According to r²SCAN, HgO8W2Zn3 (P1) has a density of 7.580 g/cm³, a mean distance to the nearest neighbour of 1.900 Å, a lattice constant a of 4.796 Å, a lattice constant b of 6.724 Å, a lattice constant c of 6.986 Å and a mean distance from Zn to its 4 nearest neighbours of 2.160 Å.
According to r²SCAN, ordered InP0.2Sb0.8 (I-4) has a density of 5.486 g/cm³, a mean distance to the nearest neighbour of 2.705 Å, a lattice constant a of 10.14 Å, a lattice constant c of 6.423 Å and a mean distance from the In site to its 4 nearest neighbours of 2.783 Å.
At the r²SCAN level, BaCaLa2Rh (P4/mmm) shows a density of 4.803 g/cm³, a mean distance to the nearest neighbour of 3.096 Å, a lattice constant a of 5.638 Å, a lattice constant c of 6.071 Å and a mean distance from the Rh site to its 6 nearest neighbours of 2.891 Å.
At the r²SCAN level, AgO2 (Immm) shows a density of 6.008 g/cm³, a mean distance to the nearest neighbour of 1.724 Å, a lattice constant a of 3.953 Å, a lattice constant b of 6.079 Å, a lattice constant c of 6.434 Å and a mean distance from the Ag site to its 8 nearest neighbours of 2.448 Å.
According to r²SCAN, ScIn5N6 (P3m1) has a density of 6.327 g/cm³, a mean distance to the nearest neighbour of 2.145 Å, a lattice constant a of 3.546 Å, a lattice constant c of 16.95 Å and a mean distance from the In site to its 4 nearest neighbours of 2.163 Å.
According to HSE, AlAs3GaIn2P (Cm) has a density of 4.857 g/cm³, a mean distance to the nearest neighbour of 2.461 Å, a lattice constant a of 13.69 Å, a lattice constant b of 4.127 Å, a lattice constant c of 7.153 Å and a β of the conventional cell of 99.82 °.
At the r²SCAN level, AuNb6Pd (Pm-3) shows a density of 10.21 g/cm³, a mean distance to the nearest neighbour of 2.650 Å, a lattice constant a of 5.193 Å, a mean distance from Au to its 12 nearest neighbours of 2.910 Å and a mean distance from Pd to its 12 nearest neighbours of 2.896 Å.
According to HSE, Au2GaHf2In (P-4m2) has a density of 12.21 g/cm³, a mean distance to the nearest neighbour of 2.734 Å, a mean distance from In to its 4 nearest neighbours of 2.776 Å and a mean distance from Ga to its 4 nearest neighbours of 2.712 Å.
According to r2SCAN+D3(BJ), S5SeSn3 (R3) has a density of 4.656 g/cm³, a mean distance to the nearest neighbour of 2.581 Å, a lattice constant a of 6.384 Å, a lattice constant c of 18.05 Å and a mean distance from the Sn site to its 6 nearest neighbours of 2.593 Å.
According to r²SCAN, MoCuFeAl (P4mm) has a density of 7.957 g/cm³, a mean distance to the nearest neighbour of 2.484 Å, a lattice constant a of 2.784 Å, a lattice constant c of 6.527 Å and a mean distance from the Cu site to its 14 nearest neighbours of 2.769 Å.
According to r2SCAN+rVV10, GeClBr (Pnma) has a density of 3.894 g/cm³, a mean distance to the nearest neighbour of 2.441 Å, a lattice constant a of 8.401 Å, a lattice constant b of 3.875 Å, a lattice constant c of 9.849 Å and a mean distance from the Br site to its 2 nearest neighbours of 2.651 Å.
According to r²SCAN, InN (F-43m) (-1.6% biaxial strain in the (001) plane) has a density of 6.907 g/cm³, a mean distance to the nearest neighbour of 2.159 Å, a shortest distance from N to its first shell of neighbours of 2.159 Å, a longest distance from N to its first shell of neighbours of 2.159 Å and a strain normal to the (001) plane of 2.100 %. In experiments on unstrained InN (cubic, F-43m), the density is 6.97 g/cm³ (X-ray).
According to r²SCAN, Mg3Se5TeZn3 (P3m1) has a density of 4.295 g/cm³, a mean distance to the nearest neighbour of 2.516 Å, a lattice constant a of 4.162 Å, a lattice constant c of 20.40 Å and a mean distance from the Zn site to its 4 nearest neighbours of 2.539 Å.
At the r²SCAN level, C2Hf3Sn2Zr (P3m1) shows a density of 10.53 g/cm³, a mean distance to the nearest neighbour of 2.479 Å, a lattice constant a of 3.347 Å, a lattice constant c of 14.44 Å and a mean distance from the Sn site to its 12 nearest neighbours of 3.207 Å.
According to HSE, Br2Cl4CsInZn (C2) has a density of 3.341 g/cm³, a mean distance to the nearest neighbour of 2.628 Å, a lattice constant a of 6.764 Å, a lattice constant b of 11.32 Å, a lattice constant c of 8.004 Å and a β of the conventional cell of 94.15 °.
At the r²SCAN level, Sr4TlZn (P4/mmm) shows a density of 4.397 g/cm³, a mean distance to the nearest neighbour of 3.433 Å, a lattice constant a of 4.013 Å, a lattice constant c of 14.55 Å and a mean distance from the Tl site to its 8 nearest neighbours of 3.482 Å.
At the r2SCAN+rVV10 level, MoSe6TaTi (P3m1) shows a density of 6.868 g/cm³, a mean distance to the nearest neighbour of 2.560 Å, a lattice constant a of 3.458 Å, a lattice constant c of 18.64 Å and a mean distance from the Mo site to its 6 nearest neighbours of 2.562 Å.
According to r²SCAN, KSnAs (P3m1) has a density of 4.043 g/cm³, a mean distance to the nearest neighbour of 2.918 Å, a lattice constant a of 4.131 Å, a lattice constant c of 6.469 Å and a mean distance from the K site to its 3 nearest neighbours of 3.296 Å.
According to r²SCAN, Ta2W5 (I4/mmm) has a density of 18.49 g/cm³, a mean distance to the nearest neighbour of 2.759 Å, a lattice constant a of 3.192 Å, a lattice constant c of 22.58 Å and a mean distance from the W site to its first shell of neighbours of 2.908 Å.
At the r²SCAN level, C8Mo2Ti3Zr3 (P3m1) shows a density of 5.146 g/cm³, a mean distance to the nearest neighbour of 2.038 Å, a lattice constant a of 3.473 Å, a lattice constant c of 21.79 Å and a mean distance from the Zr site to its 4 nearest neighbours of 2.168 Å.
According to r²SCAN, CuIn3P2Se2 (P-4m2) has a density of 5.176 g/cm³, a mean distance to the nearest neighbour of 2.506 Å, a lattice constant a of 4.158 Å, a lattice constant c of 11.65 Å and a mean distance from the In site to its 4 nearest neighbours of 2.577 Å.
At the HSE level, BeHg2Se5Zn2 (I-4m2) shows a density of 6.447 g/cm³, a mean distance to the nearest neighbour of 2.456 Å, a lattice constant a of 4.041 Å, a lattice constant c of 29.53 Å and a mean distance from the Be site to its 4 nearest neighbours of 2.315 Å.
At the GGA-PBEsol level, TiRuCuSn (I-4m2) shows a density of 9.128 g/cm³, a mean distance to the nearest neighbour of 2.711 Å, a lattice constant a of 4.169 Å, a lattice constant c of 6.931 Å and a mean distance from the Cu site to its 12 nearest neighbours of 2.790 Å.
At the r²SCAN level, CuPt (Pm-3m) shows a density of 16.04 g/cm³, a mean distance to the nearest neighbour of 2.591 Å, a lattice constant a of 2.992 Å and a mean distance from the Pt site to its 8 nearest neighbours of 2.591 Å. When CuPt (rhombohedral mineral, R-3m) is measured, the density is 15.63 g/cm³ (calculated from X-ray cell).
At the GGA-PBEsol level, Gd3OTi (P-4m2) (remark: doubtful) shows a density of 8.309 g/cm³, a mean distance to the nearest neighbour of 2.567 Å, a lattice constant a of 4.758 Å, a lattice constant c of 4.729 Å and a mean distance from the Ti site to its 12 nearest neighbours of 3.357 Å.
At the r²SCAN level, NaSScSe (R3m) shows a density of 3.099 g/cm³, a mean distance to the nearest neighbour of 2.646 Å, a lattice constant a of 3.873 Å, a lattice constant c of 22.15 Å and a mean distance from the Na site to its 4 nearest neighbours of 2.823 Å.
At the r²SCAN level, GeIrPtSi (Pmc21) shows a density of 13.20 g/cm³, a mean distance to the nearest neighbour of 2.405 Å, a lattice constant a of 3.601 Å, a lattice constant b of 6.175 Å, a lattice constant c of 5.520 Å and a mean distance from the Ir site to its 10 nearest neighbours of 2.662 Å.
According to r²SCAN, CuInNi (Amm2) has a density of 8.204 g/cm³, a mean distance to the nearest neighbour of 2.498 Å, a lattice constant a of 4.205 Å, a lattice constant b of 5.224 Å, a lattice constant c of 8.739 Å and a mean distance from the In site to its first shell of neighbours of 2.627 Å.
At the r²SCAN level, MgIr2In (P4/mmm) shows a density of 13.80 g/cm³, a mean distance to the nearest neighbour of 2.735 Å, a lattice constant a of 4.446 Å, a lattice constant c of 3.189 Å and a mean distance from the Mg site to its 12 nearest neighbours of 2.871 Å.
According to r²SCAN, GaSiTi4 (I422) has a density of 5.021 g/cm³, a mean distance to the nearest neighbour of 2.602 Å, a lattice constant a of 6.201 Å, a lattice constant c of 4.976 Å and a mean distance from the Ti site to its 15 nearest neighbours of 3.012 Å.
According to r²SCAN, BaN2Ta (R-3m) has a density of 9.952 g/cm³, a mean distance to the nearest neighbour of 2.326 Å, a lattice constant a of 3.251 Å, a lattice constant c of 18.94 Å and a mean distance from the Ba site to its 6 nearest neighbours of 2.792 Å.
At the r²SCAN level, AlIr2VY (I-4m2) shows a density of 10.28 g/cm³, a mean distance to the nearest neighbour of 2.616 Å, a lattice constant a of 4.043 Å, a lattice constant c of 10.89 Å and a mean distance from the V site to its 8 nearest neighbours of 2.673 Å.